Calculated properties

- a single Au adatom at a B step (with a triangular microfacet) of Ag(111): transition-state theory on PBEsol with r²SCAN+rVV10's prefactor (remark: the same calculation in r2SCAN+rVV10 missed its lab check on barriers) per-path rate constant for hopping along the foot of the step at 25 °C 43000 s⁻¹, per-path rate constant for hopping along the foot of the step at 100 °C 1.4e+06 s⁻¹, per-path rate constant for hopping along the foot of the step at 250 °C 7.3e+07 s⁻¹, per-path rate constant for hopping along the foot of the step at 400 °C 6.6e+08 s⁻¹
- single Zn adatom at a close-packed step of Al(100): transition-state theory on PBEsol with r²SCAN+rVV10's prefactor (remark: the same calculation in r2SCAN+rVV10 missed its lab check on barriers) per-path rate constant for hopping along the foot of the step at 25 °C 2.5e+06 s⁻¹, per-path rate constant for hopping along the foot of the step at 100 °C 4.5e+07 s⁻¹, per-path rate constant for hopping along the foot of the step at 250 °C 1.2e+09 s⁻¹, per-path rate constant for hopping along the foot of the step at 400 °C 7.7e+09 s⁻¹